DFT results

We ran PBEsol on the cesium strontium iridium hydride CsSrIrH6 (F-43m) and found that its ε_s is 13.
We ran r²SCAN on AgBC4N4 (P-43m) (under uniaxial strain of +0.75% in the [111] direction) and found that its ε_s is 3.
We ran r2SCAN+D3(BJ) on Mg2HfS3O (Cm) and found that its ε_s is 12.
When K6B2AsP3 (P1) is calculated with r²SCAN, the ε_s is 9.